Simulation summary

| formula | case | functional | remark | change in ionisation energy from the bare film (from the bulk band edge, mean of both faces) [eV] |
|---|---|---|---|---|
| free-standing (011) slab of polar orthorhombic (Pca21) ZrO2 with 8 cation layers | polarization along c, HF adsorbed on both sides, 1 per side per 38 Å² surface cell | r²SCAN+rVV10 | not checked against measurements; the bare film is only metastable; it may have no barrier to the lower form; sensitive to the arrangement of H; only metastable | 1.74 |